Simulation summary

Task: estimate the DD-PBE0 result for O vacancy in amorphous In–Ga–Sn–O with a cation ratio In:Ga:Sn of 4:1:1 (electron chemical potential at the CBM, ½O2 as the reservoir) (remark: a learned potential made the glass; not checked against measurements; some of its traps are shallow in r2SCAN, and may ionise in a larger cell).
Answer: site-to-site standard deviation of the formation energy in charge state 0 0.47 eV

Q: What does HISS give for O vacancy in amorphous In–Sn–Zn–O with a cation ratio In:Sn:Zn of 1:1:1 (electron chemical potential at the CBM, ½O2 as the reservoir) (remark: a learned potential made the glass; not checked against measurements; some of its traps are shallow in r2SCAN, and may ionise in a larger cell)?
A: The site-to-site standard deviation of the formation energy in charge state 0 is 0.44 eV.